willemite-II trisilicon tetranitride, -0.5% biaxial strain in the (111) plane | PBE+D3 | calculated band gap 4.1 eV [measured: unstrained Si3N4 (amorphous): band gap = 5.0 eV (298 K)]
anatase TiO2 [I41/amd], at 12 GPa | GW (G0W0 from PBE) | calculated smallest direct gap 4.027 eV [measured: TiO2 (anatase, I41/amd) at ambient pressure: smallest direct gap = 3.5 eV]